First-principles data

Co3Pt5 (space group Cmmm), (221) surface by RPBE (remark: on (221), next to Co) => DFT-RPBE O2 dissociation barrier relative to the adsorbed molecule 0.25 eV, RPBE energy of the O2 dissociation transition state relative to the gas-phase molecule and clean surface -0.55 eV